First-principles data

r2SCAN predicts that N located at the Σ7 (321)[-111] symmetrical tilt grain boundary in body-centred cubic W (1 solute atom per 0.94 nm²) (remark: this method missed its lab check) has a segregation energy at the most stable site, relative to an interstitial site in bulk W (negative = favorable segregation) of -2.30 eV.